First-principles data

At the PBEsol level, AlGaN2 in Cm shows a volume of 10.9 Å³/atom.